compound, symmetry, system, method, remark, result
LaNiGe3, "Cmmm, No. 65", -, r2SCAN, -, V/N 19.4 Å3/atom
La3VO6, "Cmc21, No. 36", -, a test of r²SCAN+U's magnetic order (no splitting calculated), not an altermagnet, HSE06-calculated average altermagnetic (AM) splitting of opposite-spin bands 0.000 eV
NiAs-type IrSn, -, -, r2SCAN, -, bulk modulus B 173 GPa
ErPbH, "P4/nmm, No. 129", (100) face, r²SCAN+rVV10, -, surface energy γ 0.90 J/m²